Crystal & Symmetry & System & Functional & DOS near E$_{F}$ (about ±0.4 eV) [states/eV per atom] \\
\hline
Pt3 S8 Ti1 & P$\bar{3}$m1 & Sb substitutional on Pt (site 1 of 2), 1 in 12 & rVV10 & 0.291 \\
In3Bi3Se8 & R-3m & - & v2-sregTM & 0.245 \\